First-principles data

Within PBE+D3(BJ), TaMoSSe$_3$ (P3m1) (ε$_{biax}$ = -1% in the (0001) plane) is found to have an a-axis length of 3.288 angstrom, a lattice constant c of 12.51 angstrom, a ρ of 7.738 g/cm3, a mean NN distance of 2.511 angstrom, a distance from tantalum to the closest atom in its first coordination shell of 2.451 angstrom and a longest center-to-vertex distance in the Ta coordination polyhedron of 2.581 angstrom.
Within PBE, LuCu$_6$Al$_6$ (Immm) (ε$_{biax}$ = -0.8% in the (001) plane) is found to have an a-axis length of 5.036 angstrom, a unit-cell parameter b of 8.506 angstrom, a lattice constant c of 8.750 angstrom, a ρ of 6.363 g/cm3, a mean NN distance of 2.582 angstrom and a distance from copper to the closest atom in its first coordination shell of 2.515 angstrom.
Within PBEsol, Au4InBi (R3) (+1.5% uniaxial strain along [0001]) is found to have a lowest optical-branch frequency at the BZ center (negative for an imaginary mode) of -28.47 1/cm.
TaCd3 (Pm-3m) (-1% biaxial strain in the (001) plane) was studied in r2SCAN, where its V/N equals 19.2 A^3/atom.
ordered In$_{0.5}$Al$_{0.5}$N (Pmc2$_1$) (+2.4% equibiaxial strain in (001), other strain components zero) was studied in HSE06@PBE, where its computed bandgap energy equals 2.11 eV. Experiment gives In0.5Al0.5N (alloy, wurtzite, P63mc) an optical gap of 2.56 eV (film, sputtered on sapphire, degenerate n-type 10^20-10^21 cm-3, Burstein-Moss shifted).
Within r2SCAN, Pb$_2$AlTaO$_6$ (P4/mmm) (ε$_{biax}$ = +0.5% in the (001) plane) is found to have a computed bandgap energy of 1.82 eV.
CrSb (P6$_3$/mmc) (cell parameters taken from TiSb) was studied in PBEsol (remark: without LO-TO splitting), where its top zone-centre optical mode equals 207 1/cm.
CoAgCu$_2$ (P2) was studied in PBEsol, where its DOS within ~0.2 eV of E$_F$ equals 0.835 states/eV per atom, its spin polarization near the Fermi level equals -61.75 % and its largest local magnetic moment (spin contribution) equals 1.601 μB.